DFT results

In2MoSbO8 (Cmmm) by r2SCAN+U => net magnetization 0.0 Bohr magnetons per atom
WMo2Se2S4 (P3m1) by r2SCAN+SOC (remark: The undoped crystal's own electrons and holes change the coefficient by 10 μV/K or more up to 10¹⁹ per cm³ at 900 K, and the second set's often at heavier doping and lower temperature too. Those values hang on the gap, and on giving electrons and holes the same relaxation time. r2SCAN usually makes a gap too narrow. HSE06 gives these bands a gap of 1.08 eV) => intrinsic carrier concentration at 600 K 4.6e+16 per cm³, intrinsic carrier concentration at 900 K 1.1e+18 per cm³
ZnAlAsS (R3m) by r²SCAN => average on-site IFC (Zn) 91 N/m, average on-site IFC (Al) 185 N/m, average on-site IFC (As) 195 N/m, average on-site IFC (S) 137 N/m
Eu2FeH6 (Fm-3m) by r2SCAN+U and HSE06 => highest polar LO phonon frequency 1517 cm-1
MgPTe3 (C2/m), at 600 K by r2SCAN+rVV10 => lattice thermal conductivity along the a axis 1.5 W/mK, b-axis lattice thermal conductivity 1.4 W/mK, lattice thermal conductivity along the c axis 0.43 W/mK
Se2S (P1) by r2SCAN and r2SCAN+rVV10 (remark: signs depend on the cell's orientation) => r53 -0.16 pm/V, r32 -0.13 pm/V, r41 0.10 pm/V, r52 -0.04 pm/V, r43 -0.03 pm/V, r61 -0.03 pm/V
Li2Ag2TiS4 (I-42m), at 300 K by r²SCAN => ω at 50% κph accumulation (100 nm grains) 33 cm-1, ω at 90% κph accumulation (100 nm grains) 124 cm-1
calcite-type FeBO3 (R-3c), Fe 2p3/2 core level by HSE => core-electron binding energy (CEBE) measured from the VB top 707.49 eV